With PET-OMat, on slabs that it relaxed and DFT didn't, we obtain for spinel MgAl2S4 an equilibrium morphology flatness (slabs optimized with a machine-learning force field alone) of 1 and an equilibrium crystal shape (ECS) elongation from MLIP-only slab relaxations of 1. Calculations on KCdPO4 (space group P6_3) with r2SCAN yield a net spin moment of 0.00 μB per atom. Calculations on Na3TbCl6 (space group P-31c) with r2SCAN (remark: 4f moments left out) yield a net spin moment of 0.00 μB per atom. With band alignment in G0W0 (on r²SCAN's bands), we obtain for the (010) surface of Si(BO3)Cl (space group Cc) an IP (G0W0) of 10.78 eV and a G0W0 electron affinity of the most stable surface of 0.91 eV. Calculations on Pt2Pb3(0001) surface (space group P-3m1) with r²SCAN+rVV10 yield a surface energy γ of 0.49 J/m². Calculations on Y5Si3H (space group P6_3/mcm) (spin polarization neglected) with PBE yield a cell volume per atom of 21.6 Å3/atom. With PBE, we obtain for Pt3Pd on Re/Pt(111) at a temperature of 200 °C a center of the d band of -2.94 eV, an energy change of the most favourable swap with the second atomic layer of -0.02 eV, a vibrational frequency of the C–O stretch of CO on the atop site of 2052 cm⁻¹ and a desorption temperature T_des of 449 K. With LDA, we obtain for −1%-strained 3C-SiC(111) with 66.7% H and 33.3% Cl coverage on its Si face (remark: counted from the hydrogen-terminated face) a Δ(surface stress) of -0.139 N/m.